[r2SCAN+U] Eu2UF8 (I4/mmm): formation energy per atom = -4.1 eV per atom
[r2SCAN+rVV10] Tl2ZnSe4 (I-4): formation energy per atom = -0.4 eV per atom
[r²SCAN] ZrPdPt4 (C2/m): formation energy per atom = -0.7 eV per atom
[r2SCAN+U] Fe3(PO4)4 (P21/c): formation energy per atom = -1.9 eV per atom
[r2SCAN+U+rVV10] MnBr4 (C2/c): formation energy per atom = -0.6 eV per atom
[r2SCAN+U] Be3Mn4Ge3O12Se (P-43n): formation energy per atom = -2.2 eV per atom
[r2SCAN+U] MgW4O12 (P-42m): formation energy per atom = -2.2 eV per atom
[r²SCAN] Y3Mg3PdCuAu (P-6): formation energy per atom = -0.6 eV per atom